Computed values

Task: estimate the DFT (LDA) result for a freestanding sheet of SnSSe (P3m1) (1 monolayer) (remark: doubtful).
Answer: VBM depth below vacuum 6.44 eV

Task: estimate the WC result for the (001) surface of BiS$_2$ (C2/m) (film thickness 22.0 Å).
Answer: VBM depth below vacuum 4.90 eV